Ir(CH2CHCH2)(CO)2* → Ir(CO)2* + CH2CHCH2* over the Si-terminated (011) facet of IrSi (b < a < c) was studied in rev-vdW-DF2 (remark: this method puts whole depositions too far uphill), where its Δ_rE for separately adsorbed species equals -0.82 eV.
Within RPBE//r2SCAN+rVV10, the reaction CH3* → CH2* + H* (decomposition of an adsorbed fragment; the group's H moves to a surface C atom that is two bonds from its site) at two neighbouring top atoms (C-CH3 and bare C) on otherwise H-covered diamond(111) (0.88 nm² surface cell) (remark: not checked against measurements) is found to have a reaction energy of 0.11 eV.